First-principles data

DFT (r2SCAN) run on orthorhombic LiCaAs (Pnma) finished: calculated slope of the minimum direct gap vs. ln(V/V0) = 2.89 eV, bulk modulus = 43.8 GPa
DFT (r2SCAN) run on monoclinic Ag2PdO2 (C2/m) finished: calculated slope of the minimum direct gap vs. ln(V/V0) = -1.60 eV, bulk modulus = 93.6 GPa
r2SCAN+rVV10 run on trigonal W2MoS6 (P3m1) finished: calculated slope of the minimum direct gap vs. ln(V/V0) = -0.98 eV, bulk modulus = 36.4 GPa
DFT (r2SCAN) run on monoclinic AgMg5O6 (C2/m) finished: calculated slope of the minimum direct gap vs. ln(V/V0) = 0.60 eV, d ln μ/d ln V of the magnetic moment μ = 0.11, bulk modulus = 155 GPa